First-principles data

ordered Cs₁.₅K₀.₅ZnH₄ (P3̄m1) / r²SCAN / hole effective mass in the ab plane: 4.1 m_0 / hole effective mass along the c axis: 0.66 m_0
V₂Rb₃Br₉ (P6₃/mmc) / r2SCAN+U+rVV10 / hole effective mass in the ab plane: 4.1 m_0 / hole effective mass along the c axis: 3.1 m_0
GaMgTlF₆ (Imma) / r²SCAN / hole effective mass along the c axis: 5.5 m_0 / hole effective mass along the a axis: 8.6 m_0 / mh* along b: 10 m_0
YCs₂F₅ (P4/mmm) / r²SCAN / hole effective mass in the ab plane: 24 m_0 / hole effective mass along the c axis: 45 m_0
FeRbCl₄ (Pnma) / r2SCAN+U+rVV10 / mh* along b: 0.82 m_0 / hole effective mass along the a axis: 8.6 m_0
Sr₂NaSbBr₈ (P2/m) / r2SCAN+rVV10 / mh* (11° from c*): 0.83 m_0 / effective mass of holes at 11° to the a-axis: 2.0 m_0 / mh* along b: 3.0 m_0
Bi₄CaO₉ (P2/c) / r²SCAN / mh* along b: 1.8 m_0 / effective mass of holes at 5° to the a-axis: 2.4 m_0 / mh* (5° from c*): 6.9 m_0
InZnPS (R3m) / r²SCAN / hole effective mass in the ab plane: 0.35 m_0 / hole effective mass along the c axis: 2.4 m_0
CsSbF₆ (R3̄m) / r²SCAN / hole effective mass in the ab plane: 5.1 m_0 / hole effective mass along the c axis: 12 m_0
Mg₂TlCs₃Br₈ (P3̄m1) / r2SCAN+rVV10 / hole effective mass in the ab plane: 2.8 m_0 / hole effective mass along the c axis: 5.0 m_0
C₁₀H₂₂N₂O (C2/c) / r2SCAN+rVV10 / mh* along b: 3.4 m_0 / hole effective mass along the c axis: 8.9 m_0
BaZnSn2F8 (P-1) / r2SCAN+rVV10 / effective mass of holes at 7° to the c-axis: 0.87 m_0 / m* of holes at 9° from the normal to (100): 3.9 m_0 / hole effective mass at 6° from the normal to the ac plane: 23 m_0
MgCdO2 (Pmmn) / r²SCAN / mh* along b: 0.66 m_0 / hole effective mass along the c axis: 1.5 m_0 / hole effective mass along the a axis: 6.1 m_0
Nb₄CsBr₁₁ (Pmma) / r2SCAN+rVV10 / hole effective mass along the a axis: 1.2 m_0 / hole effective mass along the c axis: 7.3 m_0 / mh* along b: 19 m_0
Cs3LiMg2Br8 (P-3m1) / r2SCAN+rVV10 / hole effective mass in the ab plane: 3.7 m_0 / hole effective mass along the c axis: 41 m_0
IrCoKSe₃ (P2₁/m) / r²SCAN / effective mass of holes in the [101] direction: 2.5 m_0 / mh* along b: 8.3 m_0 / mh* at 9° from [101̄]: 35 m_0
Tl2PbPuF8 (Pmmm) / r²SCAN / mh* along b: 3.2 m_0 / hole effective mass along the a axis: 8.1 m_0 / hole effective mass along the c axis: 33 m_0
InMoO4 (P-3m1) / r2SCAN+U / hole effective mass in the ab plane: 10 m_0 / hole effective mass along the c axis: 1.5 m_0
MnCd₄Te₅ (I4̄) / r2SCAN+rVV10 / hole effective mass in the ab plane: 0.94 m_0 / hole effective mass along the c axis: 0.73 m_0
CaSr₂TeO₆ (P2₁/c) / r²SCAN / effective mass of holes at 23° to the a-axis: 7.4 m_0 / mh* along b: 9.6 m_0 / mh* (23° from c*): 12 m_0
K₂Si₂O₅ (Cc) / r²SCAN / mh* (17° from c*): 44 m_0
TbMoO4F (P21/c) / r²SCAN / mh* at 20° from [101]: 2.3 m_0 / mh* along b: 3.0 m_0 / mh* at 5° from [101̄]: 26 m_0
BaNb₂O₁₁P₂ (R3̄m) / r²SCAN / hole effective mass in the ab plane: 2.2 m_0 / hole effective mass along the c axis: 2.1 m_0
LiP₂ (P2₁/c) / r²SCAN / mh* along b: 0.61 m_0 / mh* (6° from c*): 0.79 m_0 / effective mass of holes at 6° to the a-axis: 2.5 m_0